Computed values

When zinc selenide (at a pressure of 0.5 GPa) is calculated with DFT-PBEsol, the electron band mass is 0.09 m_0. When ZnSe (F-43m) at ambient pressure is measured, the electron mass is 0.142 m_e (from low-temperature measurements). When Ti2RuMo (P4/mmm, no. 123) is calculated with PET-OMAD-S (machine-learned potential), the volume per atom is 14.7 Å^3/atom.